WC gives CaAg4Zn2 in I4/mmm a volume of 17.8 Å³/atom.

DFT-PBEsol gives ordered Mg0.75Hg0.25Te in P-43m, no. 215 (at 6 GPa) a volume of 29.8 Å³/atom.